{"compound": "Pb3As2Te2S4", "space_group": "R-3m", "method": "r2SCAN+rVV10", "m*_DOS (electrons) [m0]": 0.19, "electron effective density of states (Nc) at 300 K [cm⁻³]": 2e+18, "ΔE to next CB [eV]": 0.43, "hole mass [m0]": 0.35, "hole DOS mass mdh [m0]": 0.38, "Nv at 300 K [cm⁻³]": 5.9e+18}
{"compound": "Ba2ZnB2S6", "space_group": "C2/m", "method": "r2SCAN", "m*_DOS (electrons) [m0]": 1.5, "electron effective density of states (Nc) at 300 K [cm⁻³]": 4.4e+19, "ΔE to next CB [eV]": 1.01, "hole mass [m0]": 0.83, "hole DOS mass mdh [m0]": 2.1, "Nv at 300 K [cm⁻³]": 7.9e+19}
{"compound": "ScIn2AlO6", "space_group": "R3", "method": "r2SCAN", "m*_DOS (electrons) [m0]": 0.35, "electron effective density of states (Nc) at 300 K [cm⁻³]": 5.2e+18, "ΔE to next CB [eV]": 2.20, "hole mass [m0]": 3.4, "hole DOS mass mdh [m0]": 8.8, "Nv at 300 K [cm⁻³]": 6.6e+20}
{"compound": "RaSbO2At", "space_group": "Cmcm", "method": "r2SCAN+rVV10", "m*_DOS (electrons) [m0]": 1.1, "electron effective density of states (Nc) at 300 K [cm⁻³]": 3e+19, "ΔE to next CB [eV]": 0.89, "hole mass [m0]": 2.7, "hole DOS mass mdh [m0]": 4.7, "Nv at 300 K [cm⁻³]": 2.6e+20}